Simulation summary

crystal; system; theory; remark; rising-edge energy at 0.25 Mb in the O K-edge absorption spectrum [eV]; O K-edge absorption centroid position in the 528–548 eV window [eV]; location of the 1st of 2 maxima in the O K-edge absorption cross-section [eV]; photon energy of O K-edge absorption peak 2 of 2 [eV]
amorphous InGaZnO4 quenched at 3 K/ps; O atom (neighbours Zn at 1.98 Å (which has 4 O), In at 2.13 Å (6 O), Ga at 2.18 Å (5 O), In at 2.20 Å (6 O)), no defects, quench #1, broadening = 1 eV, energy calibrated to expt. ZnO peak; r2SCAN with half a core hole; "such values missed their lab check; a learned potential made the glass"; 532.03; 538.50; 533.9; 539.2